Computed values

CCSD(T)//ωB97X-D3(BJ) gives the gas-phase dissociative ionization e⁻ + ClO → O⁺ + Cl + 2 e⁻ (remark: not checked against measurements) a thermochemical threshold energy at 0 K of 16.11 eV.
B2GP-PLYP-D3(BJ)//ωB97X-D3(BJ) gives the gas-phase dissociative electron attachment e⁻ + toluene → CH2Ph + H⁻ (remark: not checked against measurements; spin-contaminated) a thermochemical threshold energy at 0 K of 3.38 eV.
B2GP-PLYP-D3(BJ)//ωB97X-D3(BJ) gives the gas-phase ion-pair formation e⁻ + CuCp(CO) → CuCp⁻ + CO⁺ + e⁻ (remark: not checked against measurements; a structure keeps a stray imaginary mode) a thermochemical threshold energy at 0 K of 15.43 eV.
CCSD(T)//ωB97X-D3(BJ) gives the gas-phase dissociative electron attachment e⁻ + PtCl2(CO) → PtCl2⁻ + CO (remark: not checked against measurements) a thermochemical threshold energy at 0 K of -2.02 eV.
ωB97M-V//ωB97X-D3(BJ) gives the gas-phase electron-impact dissociative ionization SiCl<sub>3</sub>Br + e⁻ → Cl⁺ + SiCl<sub>2</sub>Br + 2e⁻ (remark: not checked against measurements) a thermochemical threshold energy at 0 K of 17.66 eV.
ωB97M-V//ωB97X-D3(BJ) gives the gas-phase dissociative electron attachment e⁻ + Si(CH2tBu)(OMe)3 → Si(OMe)3⁻ + CH2tBu (remark: not checked against measurements) a thermochemical threshold energy at 0 K of 2.60 eV.
r²SCAN-D4//ωB97X-D3(BJ) gives the gas-phase ion-pair formation e⁻ + SnCl2(OtBu) → SnCl(OtBu)⁺ + Cl⁻ + e⁻ (remark: not checked against measurements) a thermochemical threshold energy at 0 K of 7.20 eV.
CCSD(T)//ωB97X-D3(BJ) gives the dissociative (e,2e) ionization of gas-phase GeO(OH) to OH⁺ and neutral GeO (remark: not checked against measurements) a thermochemical threshold energy at 0 K of 14.46 eV.
B2GP-PLYP-D3(BJ)//ωB97X-D3(BJ) predicts that the gas-phase electron-impact dissociative ionization As(O)H<sub>2</sub> + e⁻ → H⁺ + As(O)H + 2e⁻ (remark: not checked against measurements) has a thermochemical threshold energy at 0 K of 14.98 eV.
CCSD(T)//ωB97X-D3(BJ) gives the gas-phase dissociative ionization e⁻ + IrCp(C2H4) → IrCp + C2H4⁺ + 2 e⁻ (remark: not checked against measurements) a thermochemical threshold energy at 0 K of 13.44 eV.
B2GP-PLYP-D3(BJ)//ωB97X-D3(BJ) gives the gas-phase electron-impact dissociative ionization VOCl<sub>2</sub> + e⁻ → O⁺ + VCl<sub>2</sub> + 2e⁻ (remark: not checked against measurements) a thermochemical threshold energy at 0 K of 19.81 eV.
r²SCAN-D4//ωB97X-D3(BJ) gives the gas-phase electron-impact dissociative ionization ZrOCl + e⁻ → O⁺ + ZrCl + 2e⁻ (remark: not checked against measurements; a ground state's spin is unsure) a thermochemical threshold energy at 0 K of 21.51 eV.
ωB97M-V//ωB97X-D3(BJ) predicts that the reaction GeF<sub>2</sub>Cl<sub>2</sub>(g) + e⁻ → GeF<sub>2</sub>Cl⁻(g) + Cl(g) (remark: not checked against measurements) has a thermochemical threshold energy at 0 K of 0.05 eV.
CCSD(T)//ωB97X-D3(BJ) gives OH⁻ formation from gaseous HfCl(OH)<sub>2</sub> by electron-induced ion-pair dissociation, leaving HfCl(OH)⁺ (remark: not checked against measurements) a thermochemical threshold energy at 0 K of 10.91 eV.
ωB97M-V//ωB97X-D3(BJ) gives the gas-phase electron-impact dissociative ionization SbI<sub>2</sub> + e⁻ → I⁺ + SbI + 2e⁻ (remark: not checked against measurements) a thermochemical threshold energy at 0 K of 12.26 eV.
CCSD(T)//ωB97X-D3(BJ) predicts that dissociative attachment of a free electron to an isolated TeO molecule producing Te and O⁻ (remark: not checked against measurements) has a thermochemical threshold energy at 0 K of 2.28 eV.